First-principles data

At the r2SCAN level, TiCuZn (P-6m2) shows an interband ε2 (0.5 eV) of 50, an interband ε2 (0.75 eV) of 45, an interband ε2 (1 eV) of 39, an interband ε2 (1.25 eV) of 44, an interband ε2 (1.5 eV) of 41 and an interband ε2 (2 eV) of 20.
At the r2SCAN level, TbNiZn (P6̄2m, no. 189) shows a permittivity at 633 nm (ε1) of -3.8 and a permittivity at 633 nm (ε2) of 18.
At the r2SCAN level, Na2PO3F (P212121) shows a formation energy of -2.5 eV per atom.
According to r2SCAN, CaMgGa₂ (P4/mmm, no. 123) has an interband ε2 (3 eV) of 12 and an interband ε2 (5 eV) of 4.9.